{"formula": "ferroelectric orthorhombic HfO2", "case": "Sc_Hf–Si_Hf center, charge -2, spin 1/2, about C1 symmetry, nucleus: O with 1 Si at 1.70 Å and 2 Hf at 2.09 to 2.24 Å, 1.7 Å from the atom with the most spin", "xc": "HSE", "remark": "the electron may be partly the host's own", "isotropic part of the ¹⁷O hyperfine tensor [MHz]": -38.7, "¹⁷O anisotropic hfi parameter (A∥ − a)/2 [MHz]": -6.53, "N↑ − N↓ in the atom's Voronoi cell [electrons]": 0.040, "s-orbital spin population in the atom's PAW sphere [electrons]": 0.004, "l = 1 component of the spin population in the atom's PAW sphere [electrons]": 0.028}
{"formula": "amorphous InGaZnO4 surface with 6.9 OH groups per nm²", "case": "band of the bend of OH bonded to Ga and In (the 5th highest in wavenumber of 5 such; one mode per cell) at the reacting site after the step O-SiH2(NEt2)* + H2O → O-SiH2(OH)* + HNEt2 (earlier: SiH2(NEt2)2 binds at O-H and loses NEt2 as HNEt2), A_cell = 1.2 nm²", "xc": "GGA-PBEsol", "remark": "such values missed their lab check in r2SCAN+rVV10; one small patch, and a learned potential made the glass; the product may have lower forms", "harmonic wavenumber [cm⁻¹]": 439}
{"formula": "the reaction SiH4* + F* → SiH3* + HF* on Si-terminated PtSi(011) (axes b < a < c) precovered with 5.1 F per nm²", "case": "1.58 nm² cell", "xc": "r2SCAN+rVV10//rev-vdW-DF2", "remark": "the same calculation in rev-vdW-DF2 missed its lab check on clean surfaces' barriers; it may split as it lands; the surface itself rearranges; the barrier may be too high, as the path starts above the reactants' lowest state", "E_a relative to separately adsorbed reactants [eV]": 2.07}
{"formula": "gas-phase dissociative ionization e⁻ + Co(CO)2(NO)(NMe3) → Co(CO)(NO)(NMe3)⁺ + CO + 2 e⁻", "xc": "r2SCAN-D4//ωB97X-D3(BJ)", "remark": "not checked against measurements", "minimum energy thermochemically required for the reaction at 0 K [eV]": 8.49}
{"formula": "amorphous In-Ga mixed oxide with a molar In-to-Ga ratio of 2:1", "case": "O atom (bonded to 1 In and 2 Ga; 2.62 Å from the defect) at an O vacancy holding two H (charge 0; as two H on metals; the missing O was bonded to 1 In and 2 Ga; nearest metals Ga at 2.0 Å, Ga at 2.1 Å, In at 2.4 Å, In at 2.9 Å and Ga at 3.6 Å)", "xc": "r²SCAN", "remark": "such values missed their lab check; a learned potential made the glass", "¹⁷O quadrupolar coupling constant C_Q [MHz]": 5.98, "EFG asymmetry parameter η": 0.12}
{"formula": "HfZrO4", "sg": "Pc", "case": "Al on Zr's site, net spin 2 μB at charge +1 and 1 μB at charge 0", "xc": "HISS", "remark": "the same atoms are lower as another defect; the host itself traps this carrier about as well; this method missed its lab check", "(+/0) thermodynamic transition level above the valence band edge [eV]": 1.06, "(+/0) thermodynamic transition level below the conduction band edge [eV]": 5.43}
{"formula": "Ru", "sg": "P63/mmc", "case": "defect pair of interstitial oxygen and off-center chlorine substituting for ruthenium, periodic simulation cell of 96 sites", "xc": "r²SCAN", "remark": "not checked against measurements; may include binding to the vacancy beside Cl; the interaction reaches far, so further shells and periodic images may matter; only an order of magnitude, with no vibrational entropy", "log₁₀ K_pair at 100 °C (dilute-limit equilibrium ratio of pair concentration to the product of isolated-solute concentrations, all per host atom)": 19.0, "log₁₀ K_pair at 400 °C (dilute-limit equilibrium ratio of pair concentration to the product of isolated-solute concentrations, all per host atom)": 10.4}
{"formula": "vacant O site near the interface of (001)-oriented monoclinic HfO2 on amorphous SiO2", "case": "2.2 Å into the amorphous SiO2 from interface 1, total charge 0, reaction: among the atoms of Si-Si + HCl, a step that breaks Si-Si and Cl-H and forms Hf-Cl, Hf-O, Si-Cl, Si-O and Si-H", "xc": "RPBE", "remark": "one path at one site in one model; a more direct path may be much lower; HSE06 and r2SCAN have different tops; not checked against measurements", "ΔE‡ (forward) [eV]": 1.74, "E_TS − E_FS [eV]": 2.91}